Calculated properties

second intermediate of Ga-P bond breaking in the aqueous etching of GaP by H3PO4 (modeled with the Ga(OH)2(H2O)-PH2 cluster), 6 further explicit waters, etchant at 1 mol/L, a path on which the metal first binds the new group; at this point: with the bond whole and a new group other than water on the metal by ωB97M-V/SMD//B3LYP-D4 → Ga-P Wiberg bond order (bond to the leaving group) 0.50, IAO net charge q(Ga) of the central atom 1.16 e, intrinsic atomic orbital (IAO) charge of the departing phosphorus 0.26 e